{"compound": "Ge3NbN5", "space_group": "P-3m1", "method": "r2SCAN", "mass per unit volume [g/cm^3]": 5.70, "ΔE vs. competing phases [meV atom⁻¹]": 92, "cohesive energy [eV/atom]": 5.01, "N(E_F) [per eV per atom]": 0.16}
{"compound": "ScNb2N3", "space_group": "R-3m, rhombohedral", "method": "r2SCAN", "V/N [Å3/atom]": 10.7}
{"compound": "BiCuTe2", "space_group": "R3m, rhombohedral", "method": "HSE06", "theoretical direct band gap [eV]": 0.85, "mass per unit volume [g/cm^3]": 7.23, "ΔE vs. competing phases [meV atom⁻¹]": 26}
{"compound": "Zr3Ta2Sn3", "space_group": "P63/mcm", "method": "r2SCAN", "ΔH_f [eV/atom]": -0.42}